DFT results

rock salt titanium nitride by DFT-r2SCAN -> mass density 5.42 g/cm^3, crystal binding energy relative to isolated atoms 6.68 eV per atom, Fermi-level density of states 0.41 per eV per atom [measured: density 5.4 g/cm³ (cubic, 293 K), cohesive energy 305 kcal/mol]
Fe2MnTiSb2 (P-4m2) by DFT-PBE -> mass density 7.54 g/cm^3, signed distance to the hull of all other phases (positive above) 25 meV per atom, crystal binding energy relative to isolated atoms 4.24 eV per atom, Fermi-level density of states 0.70 per eV per atom
Y3LuO6 (R-3) by DFT-r2SCAN -> mass density 6.07 g/cm^3, signed distance to the hull of all other phases (positive above) 14 meV per atom, crystal binding energy relative to isolated atoms 7.23 eV per atom
Rb2CuCoBr6 (I4/mmm) by r2SCAN+rVV10 -> mass density 4.64 g/cm^3, signed distance to the hull of all other phases (positive above) 27 meV per atom, crystal binding energy relative to isolated atoms 3.07 eV per atom
lanthanum oxycarbonate (La2O2(CO3)) (Ama2) by DFT-PBE -> mass density 5.25 g/cm^3, signed distance to the hull of all other phases (positive above) 20 meV per atom, crystal binding energy relative to isolated atoms 6.80 eV per atom
GaNaH3 (P2_1/c) by DFT-r2SCAN -> mass density 2.24 g/cm^3, signed distance to the hull of all other phases (positive above) 8 meV per atom, crystal binding energy relative to isolated atoms 2.36 eV per atom
iridium trioxide (IrO3) (Pnma) by r2SCAN+rVV10 -> mass density 9.39 g/cm^3, signed distance to the hull of all other phases (positive above) 136 meV per atom, crystal binding energy relative to isolated atoms 4.66 eV per atom, Fermi-level density of states 0.52 per eV per atom
MgNa3HP2O8 (P-1) by DFT-r2SCAN -> mass density 2.92 g/cm^3, signed distance to the hull of all other phases (positive above) -20 meV per atom, crystal binding energy relative to isolated atoms 4.88 eV per atom
CrBa3K3As4 (P6_3mc) by DFT-r2SCAN -> mass density 3.91 g/cm^3, signed distance to the hull of all other phases (positive above) 1 meV per atom, crystal binding energy relative to isolated atoms 3.05 eV per atom, Fermi-level density of states 0.26 per eV per atom
V2Cs2HBr5 (Amm2) by r2SCAN+U -> mass density 4.10 g/cm^3
ZnCs4P2 (R-3m) by DFT-PBE -> mass density 3.54 g/cm^3, signed distance to the hull of all other phases (positive above) -93 meV per atom, crystal binding energy relative to isolated atoms 1.95 eV per atom
germanium dichloride (GeCl2) (Pnma) by DFT-r2SCAN -> mass density 2.94 g/cm^3, crystal binding energy relative to isolated atoms 3.02 eV per atom
MnLi2O2 (I2_12_12_1) by DFT-r2SCAN -> mass density 3.34 g/cm^3, crystal binding energy relative to isolated atoms 4.35 eV per atom
Ni6PtSb (P-6m2) by DFT-r2SCAN -> mass density 11.37 g/cm^3, signed distance to the hull of all other phases (positive above) 63 meV per atom, crystal binding energy relative to isolated atoms 4.58 eV per atom, Fermi-level density of states 1.35 per eV per atom
W2Co2K2O9 (I4/mmm) by DFT-r2SCAN -> mass density 6.19 g/cm^3, signed distance to the hull of all other phases (positive above) 130 meV per atom, crystal binding energy relative to isolated atoms 5.46 eV per atom, Fermi-level density of states 0.12 per eV per atom
sodium metaborate (NaBO2) (I-42d) by DFT-PBE -> mass density 3.14 g/cm^3, signed distance to the hull of all other phases (positive above) 103 meV per atom, crystal binding energy relative to isolated atoms 5.55 eV per atom [measured: NaBO2 (R-3c): density 2464 kg/m³, or 2.464 g/cm³ (298 K)]
mercury (Hg) (P6_3/mmc), treated as non-magnetic by DFT-r2SCAN -> mass density 11.87 g/cm^3, crystal binding energy relative to isolated atoms 0.47 eV per atom, Fermi-level density of states 0.041 per eV per atom [measured: Hg (solid, R-3m): density 14.3 g/cm³ (233 K, solid), cohesive energy 0.705 eV per atom]
Mn2Co5O8 (Immm) by r2SCAN+U -> mass density 5.71 g/cm^3, signed distance to the hull of all other phases (positive above) 32 meV per atom
BiRh4Mn3 (I4/mmm) by r2SCAN+rVV10 -> mass density 10.88 g/cm^3, signed distance to the hull of all other phases (positive above) -7 meV per atom, crystal binding energy relative to isolated atoms 4.90 eV per atom, Fermi-level density of states 0.25 per eV per atom
VW4SiB2 (I4/mcm) by DFT-r2SCAN -> mass density 14.23 g/cm^3, crystal binding energy relative to isolated atoms 7.16 eV per atom, Fermi-level density of states 0.48 per eV per atom
Ni3Sn-type lanthanum trialuminide by DFT-r2SCAN -> mass density 4.07 g/cm^3, signed distance to the hull of all other phases (positive above) -29 meV per atom, crystal binding energy relative to isolated atoms 4.16 eV per atom, Fermi-level density of states 0.34 per eV per atom [measured: density 4.12 g/cm³ (X-ray density)]
Tl2GeMoF6 (Fm-3m) by r2SCAN+U -> mass density 6.05 g/cm^3, signed distance to the hull of all other phases (positive above) 425 meV per atom
NbBi2Br2 (Immm) by DFT-PBE -> mass density 6.01 g/cm^3, signed distance to the hull of all other phases (positive above) 330 meV per atom, crystal binding energy relative to isolated atoms 3.17 eV per atom, Fermi-level density of states 0.52 per eV per atom
PdNi2Br6 (P2/m) by r2SCAN+rVV10 -> mass density 5.23 g/cm^3, signed distance to the hull of all other phases (positive above) 21 meV per atom, crystal binding energy relative to isolated atoms 3.15 eV per atom
sodium lanthanum titanate (NaLaTi2O6) (R32) by DFT-r2SCAN -> mass density 5.10 g/cm^3, crystal binding energy relative to isolated atoms 6.45 eV per atom
Ac2Ba2RaSb2Se3 (R3m) by r2SCAN+rVV10 -> mass density 6.26 g/cm^3, crystal binding energy relative to isolated atoms 4.71 eV per atom
Ru2GdP2 (I4/mmm) by DFT-r2SCAN -> mass density 8.87 g/cm^3, signed distance to the hull of all other phases (positive above) -44 meV per atom, crystal binding energy relative to isolated atoms 5.79 eV per atom, Fermi-level density of states 0.30 per eV per atom
beta-ytterbium disilicate by DFT-r2SCAN -> mass density 6.14 g/cm^3, signed distance to the hull of all other phases (positive above) -31 meV per atom, crystal binding energy relative to isolated atoms 6.32 eV per atom [measured: density 6.15 g/cm³ (keiviite, monoclinic, thortveitite group)]
Sc2MgEuO5 (Cmcm) by DFT-PBE -> mass density 5.29 g/cm^3, signed distance to the hull of all other phases (positive above) 31 meV per atom, crystal binding energy relative to isolated atoms 6.19 eV per atom, Fermi-level density of states 0.19 per eV per atom
LiThON (Pnma) by DFT-r2SCAN -> mass density 7.61 g/cm^3, signed distance to the hull of all other phases (positive above) 17 meV per atom, crystal binding energy relative to isolated atoms 6.10 eV per atom
TaZnCN (P63mc) by r2SCAN+rVV10 -> mass density 9.82 g/cm^3, signed distance to the hull of all other phases (positive above) 333 meV per atom, crystal binding energy relative to isolated atoms 6.01 eV per atom
MnLiSb (P4/nmm) by DFT-r2SCAN -> mass density 4.51 g/cm^3, signed distance to the hull of all other phases (positive above) -57 meV per atom, crystal binding energy relative to isolated atoms 2.95 eV per atom